First-principles data

Crystal, Symmetry, System, Method, Ionization energy [eV]
Ga5As4Sb, R3m, "(11-20) surface, 4.1 Å film", r²SCAN, 5.34